CuGaSnS4 (space group I-4, no. 82)
functional: HSE06
computed band gap Eg: 2.09 eV

HgO2 (space group Pbca)
functional: r2SCAN+rVV10
computed band gap Eg: 0.61 eV

Ti2Se3 (space group C2/c)
functional: r2SCAN
computed band gap Eg: 0.00 eV

WCl4 (space group P-1)
functional: r2SCAN+U+rVV10
computed band gap Eg: 1.15 eV